DFT results

Si–N bond rupture upon HCl attack on the silicon nitride model compound Si(OH)3-N(SiH3)2 in aqueous media, reactants plus 3 explicit H2O, preformed etchant complex conc. 1 M, direct non-adduct route by ωB97M-V/C-PCM//B3LYP-D4 (remark: this method missed its lab check; ωB97M-V's Si-N barriers are far below those from measured etch rates) => Gibbs energy barrier at 25 °C (largest rise from the reactants or any minimum reached first) 50.5 kJ/mol, log10 of the Eyring rate per bond in s⁻¹ (25 °C, 1 mol/L of preassociated etchant) 3.9
the aqueous cleavage of the B-O bond of B(OH)2-OSi(OH)3 (a cluster model of borosilicate glass) by HF with HCl, 3 further explicit waters, etchant at 1 mol/L, its parts already together, an alternative to the lowest path found, associative path by r2SCAN-D4/SMD//B3LYP-D4 (remark: this method missed its lab check) => Gibbs energy barrier at 25 °C (largest rise from the reactants or any minimum reached first) 40.8 kJ/mol
the aqueous oxidation of the Ge-H bond of Ge(SiH3)3-H (a cluster model of SiGe) by H2O2, 3 further explicit waters, etchant at 1 mol/L, one-step oxidation by r2SCAN-D4/SMD//B3LYP-D4 (remark: this method missed its lab check; B3LYP-D4 and ωB97M-V disagree, so the saddle may be misplaced; ωB97M-V's barriers for Ge and SiGe are far above those from measured etch rates) => Gibbs energy barrier at 25 °C (largest rise from the reactants or any minimum reached first) 86.3 kJ/mol, log10 of the Eyring rate per bond in s⁻¹ (25 °C, 1 mol/L of etchant) -2.3
acidic Si-O hydrolysis of Si(OH)3-OTi(OH)3 (Ti silicate cluster) with H3O⁺(aq), associative attack at 1 molar etchant, with 3 more water molecules included explicitly by r2SCAN-D4/SMD//B3LYP-D4 (remark: this method missed its lab check; the metal has fewer neighbors than in many solids, so may react far more easily than its film; the metal may hold too few waters; forms with a further bridge, which can be much lower, were left out) => Gibbs energy barrier at 25 °C (largest rise from the reactants or any minimum reached first) 65.4 kJ/mol, log10 of the Eyring rate per bond in s⁻¹ (25 °C, 1 mol/L of etchant) 1.3
aqueous etch step in which acetic acid breaks the Si-O bond of the SiO2 model cluster Si(OH)3-OSiH3, associative attack at 1 molar etchant, with 3 more water molecules included explicitly by LC-ωPBE-D3(BJ)/SMD//B3LYP-D4 (remark: this method missed its lab check) => Gibbs energy barrier at 25 °C (largest rise from the reactants or any minimum reached first) 80.1 kJ/mol, log10 of the Eyring rate per bond in s⁻¹ (25 °C, 1 mol/L of etchant) -1.2
the aqueous oxidation of the Si-H bond of Si(OH)2F-H by H2O2, 3 further explicit waters, etchant at 1 mol/L, an alternative to the lowest path found, multistep oxidation by ωB97M-V/C-PCM//B3LYP-D4 (remark: this method missed its lab check) => Gibbs energy barrier at 25 °C (largest rise from the reactants or any minimum reached first) 106.6 kJ/mol
the aqueous cleavage of the B-O bond of BF2-OSi(OH)3 (a cluster model of borosilicate glass) by HF2⁻, 3 further explicit waters, etchant at 1 mol/L, associative path by PBE0-D3(BJ)/SMD//B3LYP-D4 (remark: this method missed its lab check; rough, as its top isn't a saddle; a lower path may exist) => Gibbs energy barrier at 25 °C (largest rise from the reactants or any minimum reached first) 110.9 kJ/mol, log10 of the Eyring rate per bond in s⁻¹ (25 °C, 1 mol/L of etchant) -6.6
aqueous-phase Ge–H bond cleavage by H2O in a GeH2(GeH3)–H cluster representing germanium, direct reaction in pure water with 3 more waters included explicitly, no intermediate adduct by r2SCAN-D4/SMD//B3LYP-D4 (remark: this method missed its lab check; ωB97M-V's barriers for Ge and SiGe are far above those from measured etch rates) => Gibbs energy barrier at 25 °C (largest rise from the reactants or any minimum reached first) 167.7 kJ/mol, log10 of the Eyring rate per bond in s⁻¹ (25 °C, in pure water) -16.6
HF attack on cluster-modeled low-k organosilicate (SiF3-CH3) in water with Si-C bond rupture, 6 additional explicit water molecules, 1 M etchant, associative pathway, not the lowest path found by ωB97M-V/SMD//B3LYP-D4 (remark: this method missed its lab check) => Gibbs energy barrier at 25 °C (largest rise from the reactants or any minimum reached first) 144.9 kJ/mol
the aqueous cleavage of the Al-O bond of [Al(OH)3-OSi(OH)3]⁻ (a cluster model of a silicate of Al) by acid hydrolysis with H3O⁺, 3 further explicit waters, etchant at 1 mol/L, hydrolysis by ωB97M-V/SMD//B3LYP-D4 (remark: this method missed its lab check; the metal has fewer neighbors than in many solids, so may react far more easily than its film; the metal may hold too few waters; ωB97M-V's barriers on metals are below measured ones; forms with a further bridge, which can be much lower, were left out) => Gibbs energy barrier at 25 °C (largest rise from the reactants or any minimum reached first) 43.1 kJ/mol, log10 of the Eyring rate per bond in s⁻¹ (25 °C, 1 mol/L of etchant) 5.2
the aqueous cleavage of the Si-N bond of Si(NH2)-NH at a corner of the cage Si4(NH)6, whose other corners bear H (a cluster model of silicon nitride) by acid hydrolysis with H3O⁺, 3 further explicit waters, etchant at 1 mol/L, associative path by ωB97M-V/C-PCM//B3LYP-D4 (remark: this method missed its lab check; ωB97M-V's Si-N barriers are far below those from measured etch rates) => Gibbs energy barrier at 25 °C (largest rise from the reactants or any minimum reached first) 12.6 kJ/mol, log10 of the Eyring rate per bond in s⁻¹ (25 °C, 1 mol/L of etchant) 10.6
the aqueous cleavage of the Si-N bond of Si(NH2)3-NHSiH3 (a cluster model of silicon nitride) by H3PO4, 3 further explicit waters, etchant at 1 mol/L, associative path by DLPNO-CCSD(T)/CBS//B3LYP-D4 plus ωB97M-V/SMD solvation (remark: this method missed its lab check; probably overstates the barrier, as another protonated group would leave first; ωB97M-V's Si-N barriers are far below those from measured etch rates) => Gibbs energy barrier at 25 °C (largest rise from the reactants or any minimum reached first) 63.1 kJ/mol, log10 of the Eyring rate per bond in s⁻¹ (25 °C, 1 mol/L of etchant) 1.7
aqueous cleavage of the Si-O bond of SiF2-O in the ring SiF2O(SiH2O)4 (a cluster model of SiO2) by HF, associative attack at 1 molar etchant, with 3 more water molecules included explicitly by ωB97M-V/SMD//B3LYP-D4 (remark: this method missed its lab check) => Gibbs energy barrier at 25 °C (largest rise from the reactants or any minimum reached first) 42.0 kJ/mol, log10 of the Eyring rate per bond in s⁻¹ (25 °C, 1 mol/L of etchant) 5.4, log10 of the second-order Eyring rate constant per bond in L mol⁻¹ s⁻¹ (25 °C, dilute limit) 5.4
Si-O bond breaking by NH2O⁻(aq) in SiO2 modeled as a Si(OSiH3)2F-OSiH3 cluster, 3 additional explicit water molecules, 1 M etchant, associative pathway, not the lowest path found by PBE0-D3(BJ)/SMD//B3LYP-D4 (remark: this method missed its lab check) => Gibbs energy barrier at 25 °C (largest rise from the reactants or any minimum reached first) 56.4 kJ/mol
the aqueous cleavage of the Ge-Sn bond of GeH3-SnH3 (a cluster model of GeSn) by HF, 3 further explicit waters, etchant at 1 mol/L, direct path with no adduct by LC-ωPBE-D3(BJ)/SMD//B3LYP-D4 (remark: this method missed its lab check) => Gibbs energy barrier at 25 °C (largest rise from the reactants or any minimum reached first) 154.4 kJ/mol, log10 of the Eyring rate per bond in s⁻¹ (25 °C, 1 mol/L of etchant) -14.3
aqueous oxidation of the Si-Si bond of Si(OSiH3)(SiH3)2-SiH3 (a cluster model of silicon under its native oxide) by HO2⁻, reactants plus 3 explicit H2O, etchant conc. 1 M, multistep oxidative route by PBE0-D3(BJ)/SMD//B3LYP-D4 (remark: this method missed its lab check; rough, as its top isn't a saddle) => Gibbs energy barrier at 25 °C (largest rise from the reactants or any minimum reached first) 27.0 kJ/mol, log10 of the Eyring rate per bond in s⁻¹ (25 °C, 1 mol/L of etchant) 8.1